First-principles data

DFT-PBEsol gives a (111)-oriented film of CoSi2 (≈9 Å thick, Si → V substitution at the outermost Si sites) a mean NN distance of 2.293 angstrom, an out-of-plane distance between the outermost atoms of 7.650 angstrom and a minimum distance d_min from a substitution site to any atom in the rest of the slab of 2.300 angstrom.

PBE+D3(BJ) gives a two-dimensional structure of orthorhombic MoVS4 in No. 59 (2-layer-thick film) a mean NN distance of 2.352 angstrom, an out-of-plane distance between the outermost atoms of 8.973 angstrom and an average spacing between adjacent layers of 5.902 angstrom.

DFT-PBE predicts that the (010) surface of pyrite-type PdSe2 (thickness t = 12.5 Å) has a mean NN distance of 2.478 angstrom, a film thickness (nucleus to nucleus) of 11.07 angstrom and a minimum interatomic distance of 2.406 angstrom.

DFT (LDA) gives the (11-20) surface of rhombohedral VTiCN in No. 160 (thickness t = 8.8 Å) a mean NN distance of 1.973 angstrom, a film thickness (nucleus to nucleus) of 7.403 angstrom and a minimum interatomic distance of 1.886 angstrom.

DFT-PBE predicts that the (100) surface of tetragonal Pt2CuAl6 in No. 139 (thickness t = 4.2 Å) has a mean NN distance of 2.483 angstrom, a film thickness (nucleus to nucleus) of 2.868 angstrom and a minimum interatomic distance of 2.443 angstrom.

DFT-PBE predicts that the (010) surface of orthorhombic Ca2PdCd in No. 38 (thickness t = 4.2 Å) has a mean NN distance of 2.844 angstrom, a film thickness (nucleus to nucleus) of 2.973 angstrom and a minimum interatomic distance of 2.776 angstrom.

r2SCAN+rVV10 predicts that a two-dimensional structure of 2H-WTe2 (2-layer-thick film) has a mean NN distance of 2.722 angstrom, an out-of-plane distance between the outermost atoms of 10.71 angstrom and an average spacing between adjacent layers of 7.115 angstrom.

DFT-PBEsol gives the (100) surface of Mg3Zn2HgO6 in C2 (9.8 Å film) a mean NN distance of 1.949 angstrom, a film thickness (nucleus to nucleus) of 8.733 angstrom and a minimum interatomic distance of 1.854 angstrom.

DFT-PBEsol predicts that the (10-10) surface of hexagonal Y2In in No. 194 (thickness t = 13.8 Å) has a mean NN distance of 3.112 angstrom, a film thickness (nucleus to nucleus) of 12.23 angstrom and a minimum interatomic distance of 2.968 angstrom.

DFT-r2SCAN predicts that the (11-20) surface of rhombohedral RbSbF6 in No. 148 (thickness t = 3.9 Å) has a mean NN distance of 2.002 angstrom, a film thickness (nucleus to nucleus) of 2.648 angstrom and a minimum interatomic distance of 1.890 angstrom.

DFT-PBEsol predicts that the (11-20) surface of trigonal BaGa4Sn in No. 156 (thickness t = 4.8 Å) has a mean NN distance of 2.773 angstrom, a film thickness (nucleus to nucleus) of 3.088 angstrom and a minimum interatomic distance of 2.594 angstrom.

DFT-PBEsol predicts that the (11-20) surface of trigonal Cs2SnF6 in No. 164 (thickness t = 12.6 Å) has a mean NN distance of 2.199 angstrom, a film thickness (nucleus to nucleus) of 11.94 angstrom and a minimum interatomic distance of 1.947 angstrom.